DFT results

Within r2SCAN, a (0 0 1)-oriented surface of monoclinic IrNiO4 (iridium nickel oxide) (P2/c) (film thickness 10.0 Å) is found to have a vacuum work function of 6.13 eV. the rhombohedral intermetallic Ag6Al(0001) surface (R-3) (film thickness 4.7 Å) was studied in r²SCAN+SOC, where its vacuum work function equals 4.41 eV. The (001) surface of HfB (Cmcm) (6.4 Å film) was studied in r2SCAN, where its vacuum work function equals 3.25 eV. Within r2SCAN, a (1 0 0)-oriented surface of tetragonal KRh2P2 (potassium rhodium phosphide) (I4/mmm) (film thickness 3.9 Å) is found to have a vacuum work function of 4.32 eV. A (100) film of YTi2Ir2 (about 8 Å thick (on the ordered crystal's own axes), with Pt for the outermost Ir) was studied in HSE06 (remark: doubtful), where its vacuum work function equals 3.61 eV. Within r²SCAN+rVV10, the (11-20) surface of VCoSi (R-3m) (7.5 Å film) (remark: doubtful) is found to have a vacuum work function of 4.60 eV. Within PBEsol, Si incorporated on the P sublattice in a sheet of MgPSe3 (with 25% silicon) (remark: doubtful) is found to have a vacuum work function of 6.18 eV. A neutral Te-on-Br antisite defect in a sheet of RhTeBr (simulation box of 36 atoms) was studied in r2SCAN (remark: doubtful), where its vacuum work function equals 5.65 eV. Within PBEsol, the tetragonal intermetallic Mn2CoAl(1 1 0) surface (P4mm) (film thickness 6.0 Å) (remark: doubtful) is found to have a vacuum work function of 4.92 eV. Within SOGGA, a (001)-cut slab of intermetallic Fe2PdNi6 (≈7-Å-thick layer, indices in the ordered crystal's lattice basis) is found to have a vacuum work function of 4.47 eV. the trigonal intermetallic Fe2Co3Ga(10-10) surface (P-3m1) (film thickness 10.3 Å) was studied in r2SCAN, where its vacuum work function equals 4.37 eV. An ultrathin sheet of rhombohedral ZnSnO3 (zinc tin oxide) (R3m) (2-layer slab) was studied in optPBE-vdW (remark: doubtful), where its vacuum work function equals 5.64 eV. Within PBEsol, the (100) surface of Y2Pd2Cu3 (C2/m) (13.3 Å film) is found to have a vacuum work function of 3.44 eV. the hexagonal intermetallic Mg3Y3Zn2Al(10-10) surface (P-62m) (film thickness 13.1 Å) was studied in HISS, where its vacuum work function equals 3.18 eV. Within v2-sregTM, a (100)-cut slab of intermetallic Hf2In5 (approximately 10 Å thick, with Tl on the outermost In sites) is found to have a vacuum work function of 3.84 eV. Within PBEsol, the tetragonal intermetallic LaNi4Zn2(1 0 1) surface (I4/mmm) (film thickness 11.7 Å) is found to have a vacuum work function of 4.60 eV. A (1 0 0)-oriented surface of tetragonal Ni7GaP2 (nickel gallium phosphide) (I4/mmm) (film thickness 5.4 Å) was studied in HSE06, where its vacuum work function equals 4.62 eV. Within LDA, a (100)-cut slab of CaCuP2 (calcium copper phosphide) (≈10-Å-thick layer, indices in the ordered crystal's lattice basis) is found to have a vacuum work function of 4.14 eV. A (010)-cut slab of intermetallic AgIn5 (approximately 13 Å thick, with Pb on the outermost In sites) was studied in r2SCAN, where its vacuum work function equals 3.65 eV. Within rMS-RPBEl, the tetragonal intermetallic CoPdNi2(1 0 0) surface (I-4m2) (film thickness 7.1 Å) is found to have a vacuum work function of 4.56 eV. A (110)-cut slab of Ba3Zn2Ge4 (barium zinc germanide) (≈8-Å-thick layer, indices in the ordered crystal's lattice basis) was studied in r2SCAN, where its vacuum work function equals 2.87 eV. Within OFR2, the monoclinic intermetallic Ag2Al(1 0 0) surface (C2/m) (film thickness 19.8 Å) is found to have a vacuum work function of 4.26 eV. The (110) surface of Pt4NiCu5 (C2/m) (10.9 Å film) was studied in HSE06 (remark: doubtful), where its vacuum work function equals 4.87 eV. Within r²SCAN+D3(BJ), the monoclinic Sr6GeN2(0 1 0) surface (C2/m) (film thickness 7.9 Å) is found to have a vacuum work function of 2.49 eV. Within PBEsol, a (100)-cut slab of ScGeO (thickness ≈ 7 Å, indices referred to the ordered cell, La substituted for the outermost Sc) is found to have a vacuum work function of 2.49 eV. An ultrathin sheet of rhombohedral SnAs (tin arsenide) (R3m) (3-layer slab) was studied in rVV10, where its vacuum work function equals 4.78 eV. the tetragonal intermetallic Au2Cu(0 0 1) surface (I4/mmm) (film thickness 22.9 Å) was studied in TASK, where its vacuum work function equals 4.57 eV. Within HSE06, the monoclinic intermetallic Sr4Mg3Zn2(1 1 0) surface (C2/m) (film thickness 4.3 Å) is found to have a vacuum work function of 2.51 eV. the orthorhombic ordered Ba0.5Ca1.5Ge(1 1 0) surface (Pmc2_1) (film thickness 4.3 Å) was studied in rev-vdW-DF2, where its vacuum work function equals 2.48 eV. the orthorhombic intermetallic IrAg2Zn8(0 0 1) surface (Immm) (film thickness 5.7 Å) was studied in r2SCAN, where its vacuum work function equals 4.03 eV. Within PBEsol, the monoclinic intermetallic FePt(1 0 0) surface (C2/m) (film thickness 4.3 Å) is found to have a vacuum work function of 5.20 eV. the tetragonal intermetallic NbIr(1 0 1) surface (P4/mmm) (film thickness 11.4 Å) was studied in r²SCAN+SOC (remark: doubtful: the cells may differ in a second way, such as a distortion that only some of them made, so their differences needn't come from the stated change), where its vacuum work function equals 4.25 eV.